Al [Fm-3m], cleavage through a sheet of interstitial H in the (111) plane, 29.04 H per nm² or 2 per primitive cell of the plane, neutral cell, cut between atomic planes 2.30 Å apart; PBEsol on rescaled r2SCAN geometries (remark: not checked against measurements; the guests by themselves already part the crystal); change in unrelaxed cleavage energy per H atom with respect to the pristine crystal: -0.07 eV; σ<sub>max</sub> of the rigid traction–separation curve (estimated at the r²SCAN peak position): 11.9 GPa; relative change in maximum cleavage stress with respect to the pristine crystal, estimated at the separation where the r²SCAN traction peaks: -2.2 %
gaseous CoF2Cl⁺, sextet, cation of: chlorodifluorocobalt; ωB97X-D3(BJ) (remark: a ground state's spin is unsure); cobalt–fluorine distance (centre to ligand): 1.677 Å; R_Co–Cl: 2.406 Å; minimum Cl-Co-F angle: 101 °; largest ∠Cl–Co–F: 102 °; fluorine–cobalt–fluorine angle: 157 °
amorphous HfO2 with 6.7 OH per nm², carrying the product of Ru(dmbd)(CO)3 → Ru(dmbd)(CO)2* + CO, H2 adsorbed, 1.19 nm² cell; r2SCAN+rVV10 (remark: one patch of a glass that a learned potential made; the precursor's own reaction is doubtful); difference in cell dipole moment, after minus before adsorption (positive if its positive end points outward): -0.02 e Å; zero-point correction to the adsorption energy, ΔE<sub>ZPE</sub>: 0.06 eV; ΔS<sub>ads</sub> (harmonic, 250 °C, 1 bar): -76 J/(mol K)
Cl atom loss from gaseous SnCl(NH<sub>2</sub>)<sub>3</sub> to form Sn(NH<sub>2</sub>)<sub>3</sub>; PBE0-D3(BJ)//ωB97X-D3(BJ) (remark: not checked against measurements); bond dissociation energy at 0 K: 3.85 eV
a-InGaZnO (In:Ga:Zn = 1:2:1), In atom (bonded to 5 O; 3.10 Å from the defect) at an O vacancy holding two H (charge 0; as two H on metals; the missing O was bonded to 1 In, 2 Ga and 1 Zn; nearest metals Ga at 1.8 Å, Ga at 2.1 Å, In at 2.1 Å, Zn at 2.6 Å and Zn at 3.6 Å); r2SCAN (remark: such values missed their lab check, which had only other elements; a learned potential made the glass); nuclear quadrupole interaction constant C_Q(¹¹⁵In): 250 MHz; quadrupole asymmetry parameter η: 0.50
the gas-phase dissociation BiI3 → BiI2 + I; PBE0-D3(BJ)//ωB97X-D3(BJ) (remark: not checked against measurements); bond dissociation energy at 0 K: 1.98 eV
the gas-phase reaction Cu(hfac)2(NMe3) → Cu(hfac)2 + NMe3, hfac: hexafluoroacetylacetonato; a collision-limit estimate on r2SCAN-D4//PBE0-D3(BJ) (remark: not checked against measurements); log10 of the upper limit to the high-pressure-limit rate constant (s⁻¹) at 200 °C: 10.1; log10 of the upper limit to the high-pressure-limit rate constant (s⁻¹) at 300 °C: 11.5; log10 of the upper limit to the high-pressure-limit rate constant (s⁻¹) at 400 °C: 12.5
gaseous (cyclopentadienyl)tris(dimethylamido)zirconium (ZrCp(NMe2)3), C atom (bonded to 3 H and N; one of 6 alike), molecule in vacuo; r2SCAN on r2SCAN+rVV10 geometries; net Bader charge of the carbon atom in the ground state: 0.41 e; Bader atomic charge q(C) in the core-hole final state, hole charge counted: -0.74 e; spread of the C 1s initial-state shifts across like atoms (highest minus lowest): 0.30 eV
amorphous In-Zn oxide (In:Zn = 1:1), O atom (bonded to 2 In and 2 Zn; 3.82 Å from the defect) at interstitial H (charge -1; as H on metal; nearest metals Zn at 1.7 Å, Zn at 1.8 Å, In at 2.8 Å, Zn at 2.9 Å and Zn at 3.1 Å); r2SCAN (remark: such values missed their lab check; a learned potential made the glass; usually not the lowest form at this charge); oxygen-17 quadrupolar coupling C_Q: 2.19 MHz; quadrupole asymmetry parameter η: 0.83
2D monolayer MoS<sub>2</sub> with substituted S sites at an areal density of 2.9 nm⁻² (2 O per site), removal of one surface atom as MoO3(g), 1.40 nm^2 surface supercell; rev-vdW-DF2//r2SCAN+rVV10 (remark: not checked against measurements; a rebuilt layer, which a real surface needn't reach; an upper bound; its electronic state is in doubt; this coverage is unstable against its neighbours, or a lower structure was missed); ΔE<sub>rem</sub> (minimum over sites found, any ligands supplied by the surface): 4.79 eV
a free-standing (101) film of 4 cation layers cut from tetragonal (P42/nmc) Hf0.5Zr0.5O2, indexed on a 3.6 × 3.6 × 5.2 Å cell, Hf and Zr in alternate planes, bare; r2SCAN+rVV10 (remark: the same calculation in HSE06 missed its lab check; the k-mesh can miss a band edge); bulk-referenced ionization potential on the side with the higher vacuum level: 7.66 eV; ionisation energy from the bulk band edge (face with the lower vacuum level): 7.64 eV
gas-phase reaction Mg(SiH3)Cl → MgCl + SiH3; a collision-limit estimate on ωB97M-V//PBE0-D3(BJ) (remark: not checked against measurements); log10 of the upper limit to the high-pressure-limit rate constant (s⁻¹) at 200 °C: -10.8; log10 of the upper limit to the high-pressure-limit rate constant (s⁻¹) at 300 °C: -5.9; log10 of the upper limit to the high-pressure-limit rate constant (s⁻¹) at 400 °C: -2.5
gaseous BBr3(py), py: pyridine; PBE0-D3(BJ); shortest center-to-ligand B-Br distance: 1.993 Å; maximum B-Br distance between the central atom and its ligands: 2.004 Å; B-N internuclear separation (center-ligand): 1.601 Å; q(B) of the central atom, IAO: -0.01 e; atoms-in-molecules (AIM) charge of the central B atom: 1.66 e
breaking of the silicon-silicon bond in SiH<sub>2</sub>(SiH<sub>3</sub>)-SiH<sub>3</sub> (a molecular model of silicon) by the HF<sub>2</sub>⁻ ion in water, associative attack at 1 molar etchant, with 3 more water molecules included explicitly; DLPNO-CCSD(T)/CBS//B3LYP-D4 plus ωB97M-V/SMD solvation (remark: this method missed its lab check); ΔG(separated reactants → product complex) at 25 °C: -54.6 kJ mol⁻¹
diamond cubic Si [Fd-3m], N on Si's site next to Sn on Si's site, charge 0, spin 1/2, about C3v symmetry, nucleus: Si with 1 N at 1.87 Å and 3 Si at 2.36 to 2.43 Å, 3.61 Å from the atom with the most spin, mean of 3 alike; r2SCAN on HSE06 geometries; spin-up minus spin-down electron count in the atom's Voronoi cell: 0.030 electrons
bare Cu(111), intact adsorbed MgCp2, coverage 1.14 per nm²; r2SCAN on r2SCAN+rVV10 geometries (remark: partly dissociated, with a bond stretched by over 18%; at best metastable, as a reacted form is lower); work function with the adsorbate present: 4.15 eV
Li/B co-substituted wurtzite ZnO with cation-site fractions of 16.7% Li and 16.7% B, σ = 0, Zn<sub>32</sub>Li<sub>8</sub>B<sub>8</sub>O<sub>48</sub> SQS (one configuration), lowest path found for P reversal of 48 f.u., no constraint on the path; HSE06 on r2SCAN+rVV10 geometries; computed energy gap (at the transition state): 2.92 eV
gas-phase dissociation IrMeF3⁻ → IrF3⁻ + CH3; ωB97M-V//ωB97X-D3(BJ) (remark: not checked against measurements; a ground state's spin is unsure); reaction energy for dissociation at 0 K: 2.97 eV
surface reaction SiF<sub>2</sub>N(CH<sub>3</sub>)<sub>2</sub>_ads → N(CH<sub>3</sub>)<sub>2</sub>_ads + SiF<sub>2</sub>_ads at the Co/Si-terminated (100) surface of CoSi; rev-vdW-DF2; N–Si distance in the transition state, breaking bond: 2.72 Å; magnitude of the imaginary frequency at the transition state in the rigid-slab approximation: 231 1/cm; net charge on the adsorbate at the saddle point (Bader partitioning): -0.45 e; zero-point energy correction to the forward activation energy: -0.04 eV
methylated amorphous SiO<sub>2</sub> as a model for SiOCH, with 2.8 Si–CH<sub>3</sub> nm⁻² and 1.4 OH nm⁻², tricarbonyl(2,3-dimethylbutadiene)ruthenium adsorbed on a full inhibitor layer of acetic acid (bound by AcOH + OH* → C2H3O2* + H2O; 0.7 per nm²), simulation cell cross-section 1.45 nm²; transition-state theory on r2SCAN+rVV10 (remark: not checked against measurements; one patch of a glass that a learned potential made; the slab may have a lower form; with estimated vibrations); base-10 logarithm of the rate constant for desorption of the intact molecule in s⁻¹ at 150 °C: 12.7
HBr adsorbed on OH-terminated amorphous InGaZnO<sub>4</sub> (6.9 OH nm⁻²), non-dissociative adsorption, θ = 0.86 nm⁻²; r2SCAN+rVV10 (remark: one small patch, and a learned potential made the glass; the surface is metastable, as it has a lower form; at best metastable, as a reacted form is lower in r2SCAN+rVV10); Q<sub>Bader</sub>(adsorbate), net: -0.03 e; ΔE<sub>vac</sub> on adsorption: 0.23 eV
near-interface N dangling bond back-bonded to three Ga atoms in Al<sub>2</sub>SiO<sub>5</sub>/GaN(0001), 1.1 Å into the GaN from interface 2, the N face, (000-1), of GaN against Al2SiO5, total charge 0, reaction: N• + H2 → N-H + H; HISS (remark: one path at one site in one model; the start was held apart, and is no minimum; the released atom ends up bonded, not free; not checked against measurements); reaction energy ΔE<sub>r</sub> (E<sub>FS</sub> − E<sub>IS</sub>): -0.96 eV
reaction Ni(CH2CHCH2)(Cp)* → Ni(CH2CHCH)(Cp)* + H* on Al/Ni-terminated NiAl(110); harmonic transition-state theory on rev-vdW-DF2 (remark: this method missed its lab check on barriers); 200 °C forward rate constant, log10(k/s⁻¹): 3.6; 300 °C forward rate constant, log10(k/s⁻¹): 5.1; 400 °C forward rate constant, log10(k/s⁻¹): 6.1; log₁₀(k_−1/s⁻¹), reverse step, per site with θ = 1 for each reacting adsorbate, T = 300 °C: -2.8; log10 of the reactive sticking coefficient at 300 °C: -6.7
polar orthorhombic (Pca21) Hf0.5Zr0.5O2 with uncompensated vacancies on 3.12% of the O sites, (001) film at +2% biaxial strain, one quasi-random Hf16Zr16O62 cell, single domain, axis 1 the long one and 3 along the polarization as counted from fluorite; r2SCAN (remark: not checked against measurements); e33: -2.35 C m⁻²; e31: -2.98 C m⁻²; e32: -1.98 C m⁻²; e15: -0.57 C m⁻²; e24: 0.48 C m⁻²
two-atom system of uncharged Ca and Sc in free space, for the lowest-energy unrestricted determinant found; scalar-relativistic r2SCAN; ⟨S²⟩ at 1.1 Å: 3.76; ⟨S²⟩ at 1.2 Å: 3.76; ⟨S²⟩ at 1.3 Å: 3.76; ⟨S²⟩ at 1.4 Å: 3.76; ⟨S²⟩ at 1.5 Å: 3.76; ⟨S²⟩ at 1.6 Å: 3.76
HfSiO4 on Si(001), Si atom (bonded to 3 Si at 2.35 to 2.39 Å; 0.0 Å from the defect's centre; 0.3 Å into the Si from the interface) at a Si dangling bond (backed by three Si) (charge -1; 0.3 Å into the Si from the interface) in a stack; HSE06 (remark: one small model of the interface); ground-state intrinsic atomic orbital charge q<sub>IAO</sub> of Si: -0.29 e
a-InZnO (In:Zn = 1:3), O atom (bonded to 4 Zn; 3.50 Å from the defect) at interstitial H (charge -1; as a hydroxyl; nearest metals Zn at 2.2 Å, Zn at 2.3 Å, Zn at 2.4 Å, Zn at 2.6 Å and In at 2.8 Å); HSE06 on r2SCAN geometries (remark: such values missed their lab check; a learned potential made the glass; it may ionize in a larger cell; metals trap two of the electrons, and in HSE06 such forms are almost never as stable as charge +1); oxygen-17 quadrupolar coupling C_Q: 5.22 MHz
the gas-phase dissociation Sn(iPr)(NMe2)3 → Sn(iPr)(NMe2)2 + NMe2; PBE0-D3(BJ)//ωB97X-D3(BJ) (remark: not checked against measurements); bond dissociation energy at 0 K: 2.32 eV
freestanding (110)-oriented film of rocksalt MgO (Fm-3m, 10 cation layers thick), (2×2) surface cell of 50 Å², 5 HF adsorbed per side; one-shot HSE06 on r2SCAN+rVV10 orbitals and geometries (remark: not checked against measurements; some molecules are loosely bound and turn easily; sensitive to the arrangement of H; the k-mesh can miss a band edge); energy from the valence band maximum to the vacuum level (average of both surfaces): 8.64 eV; E<sub>ea</sub> averaged over the two sides: 1.89 eV; computed energy gap (counting any surface states): 6.74 eV
amorphous Si<sub>3</sub>N<sub>4</sub> with 4.3×10¹⁴ cm⁻² NH<sub>2</sub> and 4.3×10¹⁴ cm⁻² NH, reaction SiMe3(NHSiMe3) → hmds* + H* (by N-H scission, opening one of the surface's Si-N bonds; SiMe3(NHSiMe3) = hexamethyldisilazane), simulation cell cross-section 1.16 nm²; optB88-vdW//r2SCAN+rVV10 (remark: not checked against measurements; its edge-sharing tetrahedra may be unusually reactive; one patch of a glass that a learned potential made; the slab has a lower form); reaction energy from the separated reactants to the adsorbed products, with the surface annealed: -0.22 eV
the gas-phase dissociative ionization e⁻ + RuH2F → RuH2 + F⁺ + 2 e⁻; CCSD(T)//ωB97X-D3(BJ) (remark: not checked against measurements; a species has a lower, rearranged form); thermodynamic threshold energy at 0 K: 21.49 eV
the aqueous equilibrium [NbO(OH)4(H2O)]⁻ + C2H5NO2 ⇌ [NbO(C2H4NO2)(OH)3]⁻ + 2 H2O, ligand, in any protonation state: glycinate; PBE0-D3(BJ)/SMD//B3LYP-D4 with 12 explicit outer waters (remark: not checked against measurements, and ωB97M-V/SMD's mean absolute error on binding constants is 1.8 log units); log_10 K (25 °C): 3.4